First-principles data

Crystal	Space group	Method	Result
Y5PtAg2	Pbam, #55	r²SCAN	yttrium 4d occupation number per atom 2.1; EF-referenced center of mass of the occupied Y 4d partial DOS -1.70 eV; platinum 5d occupation number per atom 8.9; EF-referenced center of mass of the occupied Pt 5d partial DOS -3.87 eV; silver 4d occupation number per atom 9.7; EF-referenced center of mass of the occupied Ag 4d partial DOS -5.18 eV
C14H10F2N2O2	P21/c	r2SCAN+rVV10	carbon 2p occupation number per atom 2.7; DOS-weighted average of E − E_VBM over occupied C 2p states -5.05 eV; hydrogen 1s occupation number per atom 0.7; DOS-weighted average of E − E_VBM over occupied H 1s states -6.27 eV; oxygen 2p occupation number per atom 4.7; DOS-weighted average of E − E_VBM over occupied O 2p states -3.14 eV
SrCa2SiO	P4/mmm, #123	r²SCAN	silicon 3p occupation number per atom 4.4; EF-referenced center of mass of the occupied Si 3p partial DOS -1.59 eV; oxygen 2p occupation number per atom 5.4; EF-referenced center of mass of the occupied O 2p partial DOS -5.09 eV
ScNb2Ga4	I4/mmm, #139	r²SCAN	gallium 4p occupation number per atom 2.2; EF-referenced center of mass of the occupied Ga 4p partial DOS -3.12 eV